1. MgV5Ru6 (Immm), (001) surface, 12.6 Å film: r²SCAN+rVV10 (remark: doubtful: it includes the strain energy of another functional's geometry) surface energy 3.2 J/m2
2. tetragonal Nb1 Ta8 (I4/mmm, No. 139), (110) facet, slab thickness = 13.9 Å: r²SCAN+SOC (remark: doubtful: it includes the strain energy of another functional's geometry) surface energy 2.6 J/m2
3. rhombohedral Bi1 In5 (R32, No. 155), (10-10) facet, slab thickness = 6.6 Å: HSE06 (remark: doubtful: it includes the strain energy of another functional's geometry) surface energy 0.3 J/m2
4. monoclinic H1 O1 Se1 Y1 (P21/m, No. 11), (100) facet, slab thickness = 5.1 Å: SevenNet-l3i5+D3(BJ) (machine-learned potential) surface energy 0.6 J/m2
5. orthorhombic C1 Cs1 (Pnma, No. 62), (010) facet, slab thickness = 9.8 Å: vdW-DF2 (remark: doubtful: it includes the strain energy of another functional's geometry) surface energy 0.3 J/m2
6. rhombohedral Ni4 Sn2 Y1 Zn1 (R-3m, No. 166), (11-20) facet, slab thickness = 10.5 Å: GAM (remark: doubtful: it includes the strain energy of another functional's geometry) surface energy 1.2 J/m2
7. Ba5Sb4 (Cmce), (001) surface, 13.5 Å film: HSE06 surface energy 0.4 J/m2
8. FeCo5Ni2 (I4/mmm), (100) surface, 8.7 Å film: r²SCAN+rVV10 (remark: doubtful: it includes the strain energy of another functional's geometry) surface energy 2.8 J/m2
9. tetragonal Nb1 Ru4 Y3 (P4/mmm, No. 123), (110) facet, slab thickness = 4.6 Å: HSE06 (remark: doubtful: it includes the strain energy of another functional's geometry) surface energy 1.6 J/m2
10. Cs2WO2F4 (C2/m), (010) surface, 6.1 Å film: HISS (remark: doubtful: it includes the strain energy of another functional's geometry) surface energy 0.2 J/m2
11. MgZn2-type CaCd2, (10-10) facet, slab thickness = 10.3 Å: r2SCAN surface energy 0.7 J/m2
12. MnNiGe (Pnma), (001) surface, 10.5 Å film: PBEsol surface energy 2.1 J/m2